compound & case & theory & remark & result \\
\hline
clean TiN(100) surface & one impact of a neutral 5 eV H atom, incidence angle 0°, b = 1.08 Å from the topmost N and b = 1.12 Å from Ti 0.2 Å below the top, T$_{slab}$ = 0 K, depth below the uppermost host atom, negative above & r²SCAN molecular dynamics & the total energy wasn't well conserved; one trajectory, not a mean; leaves out the loss to the electrons, which may be larger & potential energy change at 13 fs 3.93 eV; potential energy change at 15.2 fs 1.03 eV; potential energy change at 19.7 fs 0.07 eV; potential energy change at 22 fs 0.22 eV; potential energy change at 24.3 fs 0.27 eV; potential energy change at 28.9 fs 0.67 eV \\
(110) surface of tungsten, initially bare, with 14.2 fluorine atoms added per square nanometer & recoil ejection of F from the surface, single trajectory, topmost F bonded to 2 W atoms of the slab and given 5.66 eV of kinetic energy along the outward normal, 0.85 nm² supercell, T = 0 K & r²SCAN molecular dynamics & - & potential energy change at 7.38 fs 1.22 eV; potential energy change at 16.2 fs 2.82 eV; potential energy change at 25.38 fs 3.79 eV; potential energy change at 39.2 fs 4.39 eV; potential energy change at 55.61 fs 4.58 eV \\
F/Si(100) at a coverage of 13.5 atoms/nm² (starting from the clean p(2×2) buckled-dimer surface) & one impact of a neutral 25 eV Ar atom, incident along the normal, aimed at a point 0.1 Å from the highest atom, which is F, on a line that passes 0.10 Å from F 1.0 Å above the top and 1.01 Å from Si 0.2 Å below the top, slab at 0 K, depths below the host's highest atom, negative above it & r²SCAN molecular dynamics & one trajectory, not a mean & potential energy change at 509.2 fs 9.46 eV \\
hydroxylated monoclinic HfO2(-111), with 2.3 terminal OH and 2.3 bridging OH per nm², after adding 6.1 HF per nm² & one impact of a neutral 25 eV Ar atom, incident normal to the surface, aimed at a point 0.1 Å from the highest Hf atom, on a line 1.56 Å from H 0.9 Å above the top and 1.62 Å from H 0.8 Å above the top, slab at 0 K, depths below the host's highest atom, with negative values above it & r²SCAN molecular dynamics & the total energy wasn't well conserved; one trajectory, not a mean & potential energy change at 403.7 fs 11.56 eV \\